Compound  System  Theory  Remark  Migration barrier of the P interstitial or interstitialcy (along [-101]) [eV]  Migration barrier of the P interstitial or interstitialcy (along [1-21]) [eV]
P diffusion along the coincidence-site-lattice interface between Ir(111) and O-terminated α-quartz SiO₂(0001)  periodic interface cell with 13:4 surface cells, 13.9° between the lattices, SiO₂ strain -0.4% × -0.4%  PBEsol  the same calculation in r2SCAN missed its lab check; an idealized interface; metastable, as the host can rebuild around the defect  1.50  1.50